At the revTPSS level, ScAgGa [P-6m2, #187] shows a near-Fermi-level density of states (DOS, window half-width ≈ 0.2 eV) of 0.699 states/eV per atom and an average v$_F$ of 4.545 10⁵ m/s.